DFT results

Tl3La2AcSe6 (C2/m, #12) was studied in r2SCAN+rVV10, where its E_f equals -1.6 eV per atom.
Y2IrPdGa4 (Amm2) was studied in DFT-r2SCAN, where its V_zz(Pd) equals 6.06 ×10²¹ V/m², its Pd-site field-gradient asymmetry parameter equals 0.22, its unsigned quadrupole coupling constant (QCC) of Pd equals 96.7 MHz and its highest-frequency Pd NQR line equals 28.7 MHz.
SrCo6O11 (P63/mmc, #194) was studied in r2SCAN+U, where its DOS effective mass m_d* of the conduction band equals 15 m₀, its conduction band effective density of states N_c at 300 K equals 1.5e+21 per cm³, its energy difference from the first conduction band to the next with the same spin equals 0.00 eV, its effective mass of a hole (m*_h) equals 18 m₀, its hole DOS effective mass equals 11 m₀ and its hole effective density of states (Nv) at 300 K equals 9.2e+20 per cm³.
Ba3UHf2O9 (P-3m1, #164) was studied in DFT-HSE06, where its largest unsigned sphere-projected magnetic moment among uranium sites equals 1.64 μ_B.
C5H14N2O7Se2V (P21, #4) was studied in r2SCAN+rVV10 shifted to the HSE06 gap, where its refractive index n along [010] at λ = 589 nm equals 1.70, its 589 nm refractive index for polarization 24° off the c-axis equals 1.71 and its refractive index at 589 nm in a direction 25° from the a axis equals 1.76.
Within DFT-r2SCAN, the 99Ru Mössbauer parameters of LaRu2Sb2 (I4/mmm, #139) is found to have a Ru Mössbauer isomer shift with respect to ruthenium metal of -0.67 mm/s, a Ru quadrupole coupling constant of -0.16 mm/s, a V_zz(Ru) of -2.13 ×10²¹ V/m² and a Ru-site field-gradient asymmetry parameter of 0.00.
Within DFT-r2SCAN, Sc3Mg4Ag (P4/mmm, #123) is found to have a G of 29.2 GPa, a Young modulus of 74.4 GPa, a Poisson's ratio of 0.27, a crystallographic density D_x of 3.22 g/cm^3, a modulus of hydrostatic compression of 54.1 GPa and a universal anisotropy index (5G_V/G_R + K_V/K_R − 6) of 3.5.
BaTi4S8 (R-3m, #166) was studied in DFT-r2SCAN, where its magnetic polarization J equals 0.021 T and its spin polarization at E_F equals 3 %.